| crystal | case | functional | remark | result |
|---|---|---|---|---|
| H atom in an interstitial position near the boundary between orthorhombic HfO2(100) and amorphous SiO2 | depth 4.0 Å in o-HfO2 (from interface 2), 1 O neighbours at q = +1, 3 Hf neighbours at q = -1 | HSE06 hybrid DFT | one site in one model; the H stays a proton, with its electrons on the stack's own atoms; this method missed its lab check | a_iso (177Hf, atom with the most spin, q = 0) 35.3 MHz |
| an O vacancy near the interface of orthorhombic HfO2(100) on amorphous Al2O3 | 0.1 Å into the orthorhombic HfO2 from interface 2, at a site bonded to 1 Al + 2 Hf | HSE06 hybrid DFT | one site in one model; this method missed its lab check | a_iso (177Hf, atom with the most spin, q = +1) 106.5 MHz |